At the r²SCAN level, InGaZnO4 (R3m) with Al on 25% of the Zn sites (3.1×10²¹ cm⁻³) (crystal with Ga and Zn in separate layers, periodic array of neutral dopants, at the undoped r2SCAN lattice, no spin-orbit coupling) (remark: not checked against measurements) shows a Fermi level position above the conduction band edge of the undoped host in the rigid-band approximation (RBA) at the same electron count of 1.979 eV and a density of states at the Fermi energy for a rigid-band model of the pristine host with equal electron density of 3.4e+21 per eV per cm³.

At the TASK on r2SCAN geometries level, InAs (F-43m) at a substitutional Si doping level of 5.6×10²⁰ cm⁻³ (In-site dopant fraction x = 3.12%) (ordered doping with neutral centers, lattice parameters constrained to undoped r2SCAN+rVV10 values, excluding spin-orbit coupling) (remark: not checked against measurements; the Fermi level is uncertain; the sampled k-points may miss some valleys) shows a Fermi level position with respect to the conduction band edge (E<sub>F</sub> − E<sub>c</sub>) of 1.256 eV.

At the HSE06 on r2SCAN geometries level, SiGe (F-43m) at a substitutional Bi doping level of 3.7×10²⁰ cm⁻³ (Si-site dopant fraction x = 1.56%) (ordered alloy, periodically repeated neutral dopants, lattice constants fixed at the undoped r2SCAN values, no SOC) (remark: not checked against measurements) shows a Fermi level position above the conduction band edge of the undoped host in the rigid-band approximation (RBA) at the same electron count of 0.155 eV and a density of states at the Fermi energy for a rigid-band model of the pristine host with equal electron density of 3.6e+21 per eV per cm³.

According to r²SCAN, β-Ga<sub>2</sub>O<sub>3</sub> (C2/m) containing H_O defects at 9.5×10²⁰ cm⁻³ (1.67% of all O sites) (periodic neutral impurity centers of C<sub>s</sub> symmetry, first shell of 3 Ga with 1 in tetrahedral coordination, pristine r2SCAN lattice vectors, non-SOC calculation) (remark: not checked against measurements; another form is close in energy, and other methods may prefer it) has an E<sub>F</sub> relative to the CB edge (undoped host, equal number of excess electrons, jellium countercharge) of 1.046 eV.

According to LAK on r2SCAN geometries, GaN (P63mc) with S on 2.78% of the N sites (1.2×10²¹ cm⁻³) (periodic array of neutral dopants, at the undoped r2SCAN lattice, no spin-orbit coupling) (remark: not checked against measurements) has a Fermi level position with respect to the conduction band edge (E<sub>F</sub> − E<sub>c</sub>) of 1.277 eV.

At the r²SCAN level, the P6₃mc phase of ZnO with 2.08% of its zinc atoms replaced by indium (8.8×10²⁰ cm⁻³) (periodically repeated neutral dopants, lattice constants fixed at the undoped r2SCAN values, no SOC) (remark: not checked against measurements) shows a Fermi level position with respect to the conduction band edge (E<sub>F</sub> − E<sub>c</sub>) of 1.040 eV.

According to LAK on r2SCAN geometries, GaAs (F-43m) with S on 6.25% of the As sites (1.4×10²¹ cm⁻³) (periodic array of neutral dopants, at the undoped r2SCAN lattice, no spin-orbit coupling) (remark: not checked against measurements) has a Fermi level position above the conduction band edge of the undoped host in the rigid-band approximation (RBA) at the same electron count of 0.701 eV and a density of states at the Fermi energy for a rigid-band model of the pristine host with equal electron density of 8.1e+21 per eV per cm³.

At the HSE06 on r2SCAN geometries level, 4H-SiC (P63mc) doped with phosphorus to 1.3×10²¹ cm⁻³ (2.78% of the carbon sites) (neutral dopants periodically arranged on hexagonal sites (4 Si neighbors, symmetry 3m), undoped lattice constants from r2SCAN, SOC omitted) (remark: not checked against measurements; another form is close in energy, and other methods may prefer it) shows an E<sub>F</sub> relative to the CB edge (undoped host, equal number of excess electrons, jellium countercharge) of 0.384 eV.

At the HSE06 on r2SCAN geometries level, ZnO (space group P63mc) doped with 2.6×10²¹ cm⁻³ Sc (6.25% of the Zn sublattice) (periodically repeated neutral dopants, lattice constants fixed at the undoped r2SCAN values, no SOC) (remark: not checked against measurements) shows a Fermi level position with respect to the conduction band edge (E<sub>F</sub> − E<sub>c</sub>) of 1.788 eV.

At the HSE06 on r2SCAN+rVV10 geometries level, Br-doped 2H-WS<sub>2</sub> (P63/mmc, 6.25% of S sites substituted, 2.3×10²¹ cm⁻³) (neutral dopants periodically arranged in the layered bulk, cell fixed to the undoped r2SCAN+rVV10 one, spin-orbit interaction omitted) (remark: not checked against measurements; the sampled k-points may miss some valleys) shows an E<sub>F</sub> relative to the CB edge (undoped host, equal number of excess electrons, jellium countercharge) of 0.277 eV.

At the LAK on r2SCAN geometries level, N-doped 3C-SiC (F-43m, 7.6×10²⁰ cm⁻³, 1.56% of C sites substituted) (periodically repeated neutral dopants, lattice constants fixed at the undoped r2SCAN values, no SOC) (remark: not checked against measurements) shows a Fermi level position above the conduction band edge of the undoped host in the rigid-band approximation (RBA) at the same electron count of 0.410 eV and a density of states at the Fermi energy for a rigid-band model of the pristine host with equal electron density of 3e+21 per eV per cm³.

At the HSE06 on r2SCAN geometries level, GaN (P63mc) with Si on 6.25% of the Ga sites (2.7×10²¹ cm⁻³) (periodic array of neutral dopants, at the undoped r2SCAN lattice, no spin-orbit coupling) (remark: not checked against measurements) shows an E<sub>F</sub> relative to the CB edge (undoped host, equal number of excess electrons, jellium countercharge) of 1.992 eV.